Within r²SCAN, Rh2YGeP [I4mm] is found to have a formation energy of -1.09 eV/atom.
CBrN [Pmmn] was studied in rVV10, where its formation energy equals 0.30 eV/atom. When it is measured, the formation enthalpy is 33.58 kcal/mol, or 0.4854 eV/atom (298 K).
Within HSE, Pb3SSeTe [Imm2] (remark: doubtful: it includes the strain energy of another functional's geometry) is found to have a formation energy of -0.51 eV/atom.
Be2CdMgS4 [P3m1] was studied in SevenNet-l3i5+D3(BJ) (machine-learned potential), where its formation energy equals -0.99 eV/atom.
Within LAK, BaSbAs [P21/m] (remark: doubtful: it includes the strain energy of another functional's geometry) is found to have a formation energy of -0.84 eV/atom.
Ti2Sc3N4 [R-3m] was studied in GGA-PBEsol, where its formation energy equals -1.80 eV/atom.
HgSn2MgSe4 [Imma] (Imma ordering, 62% unlike pairs) was studied in rMS-RPBEl (remark: doubtful: it includes the strain energy of another functional's geometry), where its formation energy equals -0.43 eV/atom.
Within RPA@r2SCAN, ZnNaP [P-6m2] is found to have a formation energy of -0.51 eV/atom.